Computed values

| Compound | Theory | Remark | E<sub>b</sub> at the lowest-energy site, relative to the free atom (positive = bound) [eV] | Penetration transition-state energy vs. free atom [eV] | Lowest-energy-site energy with respect to an adatom on the pristine monolayer [eV] | Transition-state energy of through-layer migration, adatom on the pristine layer as reference [eV] |
|---|---|---|---|---|---|---|
| single Pb atom on freestanding 1H-NbS<sub>2</sub> monolayer with one S vacancy in the top S layer | r2SCAN+rVV10 on rev-vdW-DF2 geometries | this method missed its lab check; noisy, as this method makes the sheet falsely magnetic | 3.59 | 1.95 | 0.11 | 5.65 |